Simulation summary

DFT (r2SCAN) predicts that an O atom (bonded to 1 In and 2 Ga at 1.97 to 2.07 Å) in amorphous indium gallium zinc oxide with an atomic ratio of In:Ga:Zn = 1:4:1 (defect-free, melt-quenched sample 5) (remark: such values missed their lab check; a learned potential made the glass) has a quadrupole coupling C_Q of ¹⁷O of 3.23 MHz and a field-gradient asymmetry η of 0.54.

DFT (r2SCAN) predicts that an O atom (bonded to 3 In at 2.03 to 2.09 Å) in amorphous In2O3 (defect-free, quenched sample 6) (remark: such values missed their lab check; a learned potential made the glass) has a quadrupole coupling C_Q of ¹⁷O of 5.03 MHz and a field-gradient asymmetry η of 0.20.

LAK on r²SCAN geometries gives an O atom (bonded to 3 Ga; 3.08 Å from the defect) at an O vacancy (charge 0; the missing O was bonded to 2 Ga and 1 Zn; nearest metals Ga at 1.4 Å, Zn at 1.7 Å, Ga at 1.8 Å, Zn at 3.3 Å and Ga at 3.5 Å) in a-GaZnO (Ga:Zn = 2:1) (remark: such values missed their lab check; a learned potential made the glass) a quadrupole coupling C_Q of ¹⁷O of 3.86 MHz.

HSE06 on r²SCAN geometries gives an O atom (bonded to 3 In; 2.73 Å from the defect) at an O vacancy (charge +2; the missing O was bonded to 2 In and 1 Zn; nearest metals In at 2.4 Å, Zn at 2.5 Å, In at 2.6 Å, In at 3.3 Å and In at 3.6 Å) in amorphous indium gallium zinc oxide with an atomic ratio of In:Ga:Zn = 10:1:1 (remark: such values missed their lab check; a learned potential made the glass; the structure isn't a minimum in HSE06; includes a lasting rearrangement of the glass) a quadrupole coupling C_Q of ¹⁷O of 5.50 MHz.

HSE06 on r²SCAN geometries predicts that an O atom (bonded to 2 In and 1 Ga at 1.88 to 2.20 Å) in amorphous indium gallium zinc oxide with an atomic ratio of In:Ga:Zn = 3:2:1 (defect-free, melt-quenched sample 5) (remark: such values missed their lab check; a learned potential made the glass) has a quadrupole coupling C_Q of ¹⁷O of 4.83 MHz.

DFT (r2SCAN) predicts that an O atom (bonded to 2 Ga and 2 Zn; 3.34 Å from the defect) at an O vacancy (charge 0; the missing O was bonded to 2 Ga and 1 Zn; nearest metals Zn at 1.5 Å, Ga at 1.6 Å, Ga at 2.5 Å, Zn at 3.0 Å and Ga at 3.3 Å) in a-GaZnO (Ga:Zn = 1:1) (remark: such values missed their lab check; a learned potential made the glass; the sign means little, as η is near 1) has a quadrupole coupling C_Q of ¹⁷O of 2.59 MHz and a field-gradient asymmetry η of 0.91.

HSE06 on r²SCAN geometries predicts that an O atom (bonded to 4 Ga; 3.75 Å from the defect) at an O vacancy (charge 0; the missing O was bonded to 3 Ga; nearest metals Ga at 1.6 Å, Ga at 1.7 Å, Ga at 1.8 Å, Ga at 3.2 Å and Ga at 3.4 Å) in amorphous-phase Ga₂O₃ (remark: such values missed their lab check; a learned potential made the glass) has a quadrupole coupling C_Q of ¹⁷O of 2.50 MHz.

HSE06 on r²SCAN geometries predicts that an O atom (bonded to 1 In, 1 Ga and 2 Zn at 1.82 to 2.11 Å) in amorphous indium gallium zinc oxide with an atomic ratio of In:Ga:Zn = 2:1:2 (defect-free, melt-quenched sample 5) (remark: such values missed their lab check; a learned potential made the glass) has a quadrupole coupling C_Q of ¹⁷O of -3.01 MHz.